Simulation summary

Ta₂C (P3̄m1), vacancy-mediated migration of tungsten, on Ta's site, paired with a vacancy of Ta; PBEsol on r2SCAN geometries (remark: not checked against measurements; activation energies built on it missed their lab check); migration barrier within the (001) plane: 3.94 eV; upper-bound activation energy for migration in three dimensions: 4.08 eV; highest saddle-point energy for solute jumps, relative to the most stable solute–vacancy pair: 3.94 eV
bare Cu(111), reaction HfCl4 → HfCl3* + Cl* at a full inhibitor layer of CF3COOH (bound by CF3COOH → C2O2F3* + ½ H2; 6.1 per nm²), less one molecule per cell,, 1.48 nm² cell; r2SCAN+rVV10 (remark: the inhibitors move aside, over an unknown barrier); r‡(Hf–Cl) for the reacting atoms: 3.29 Å; r‡(Cl–Cu) for the reacting atoms: 3.07 Å
amorphous SiO₂ surface with an OH density of 4.1 nm⁻², inhibitor layer of tris(dimethylamino)(methyl)silane (bound by SiMe(NMe2)3 + H* → SiC5H15N2* + C2H7N), 1.45 nm² cell; ωB97M-V//r2SCAN+rVV10 (remark: r2SCAN+rVV10 missed its lab check on layers' densities and losses; one patch of a glass that a learned potential made; the slab has a lower form); saturation density of molecules, until sites are exhausted or further molecules bind over 0.7 eV more weakly than the first: 2.1 molecules per nm²
Si(110) surface with its remaining dangling bonds terminated by H, reaction SiH4(g) → SiH3* + H* (dissociative adsorption; SiH3 goes to the Ge atom and H to the Si atom) at two bonded surface atoms (bare Si and bare Ge), 1.25 nm² cell; transition-state theory on HSE06-D3(BJ)//r2SCAN+rVV10 with a CCSD(T) cluster correction (remark: r2SCAN+rVV10 missed its lab check on barriers); log10 of the gas-surface reaction rate in s⁻¹ per free site at a reactant gas pressure of 1 Torr and 400 °C: 0.2; log10 of the gas-surface reaction rate in s⁻¹ per free site at a reactant gas pressure of 1 Torr and 600 °C: 0.8; log10 of the gas-surface reaction rate in s⁻¹ per free site at a reactant gas pressure of 1 Torr and 800 °C: 1.2; log10 of the gas-surface reaction rate in s⁻¹ per free site at a reactant gas pressure of 1 Torr and 1000 °C: 1.5; log k (base 10, s⁻¹) referenced to the adsorbed state, T = 400 °C: 7.7; log k (base 10, s⁻¹) referenced to the adsorbed state, T = 600 °C: 8.6
bare Si(111)-(2×2) with adatoms and rest atoms, with adsorbed NH₃, coverage 0.65 per nm², intact; RPBE-D3//r2SCAN+rVV10 (remark: the same calculation in r2SCAN+rVV10 missed its lab check); adsorption energy (negative if bound): -0.61 eV
the reaction Al(C2H5)* → Al* + C2H5* on Al/Co-terminated CoAl(110); rev-vdW-DF2; stretched Al-C bond length in the TS geometry (bond breaking): 2.45 Å; magnitude of the TS imaginary frequency with the slab atoms held fixed: 159 cm⁻¹; net Bader charge on the adsorbate in the activated complex: 0.47 e; ZPE difference between transition state and initial state: -0.07 eV
4H-SiC, gallium substitutional on silicon, 4H polytype, hexagonal (h) Si site, charge -1; PBEsol (partly with r2SCAN force constants) + T-matrix (remark: not checked against measurements; the defect's scattering is probably a little low; a weak resonance can come from the cell's size; from a small supercell, whose images affect the defect strongly); phonon-scattering resonance frequency f_res: 5.6 THz
Mo(CH2CHCH2)3 adsorbed on Mo(110); rev-vdW-DF2 (remark: this method missed its lab check); E_form (ref. Mo(s), CH₄(g), H₂(g)): 5.53 eV
aqueous equilibrium [B(OH)4]⁻ + C4H6O6 ⇌ [B(C4H4O6)(OH)2]⁻ + 2 H2O, ligand, in any protonation state: L-tartrate; DLPNO-CCSD(T)/CBS//B3LYP-D4 plus ωB97M-V/SMD solvation with no outer waters (remark: not checked against measurements, and ωB97M-V/SMD's mean absolute error on binding constants is 8.1 log units); log K_eq at 25 °C: 11.4
H₃O⁺-mediated hydrolysis of the Si–O bond of the SiO_xN_y model cluster Si(OSiH₃)₂(NH₂)-OSiH₃ in water, 3 further explicit waters, etchant at 1 mol/L, associative path; LC-ωPBE-D3(BJ)/SMD//B3LYP-D4 (remark: this method missed its lab check; the change with temperature is unreliable); base-10 logarithm of the per-bond Eyring rate in s⁻¹ at 80 °C and an etchant concentration of 1 mol L⁻¹: 6.7; base-10 logarithm of the per-bond Eyring rate in s⁻¹ at 160 °C and an etchant concentration of 1 mol L⁻¹: 5.9
β-Si₃N₄, titanium substitutional on silicon, in its lowest form at each charge; DD-r2SCAN (remark: the supercell may bias an open shell's anisotropy; not checked against measurements); lowest diagonal component of the elastic dipole tensor in its principal axes, for charge state -1 and a Fermi level at the valence band edge (positive if it swells the crystal): 10.5 eV; elastic dipole tensor, middle principal component, q = -1, E_F at VBM, positive if the defect expands the lattice: 17.0 eV; largest principal value of the elastic dipole tensor in charge state -1 with the Fermi level at the VBM (positive for lattice expansion): 22.7 eV
gas-phase dissociation GeMe2(OMe)2 → GeMe2(OMe) + OCH3; PBE0-D3(BJ)//ωB97X-D3(BJ) (remark: not checked against measurements); dissociation energy at 0 K: 3.81 eV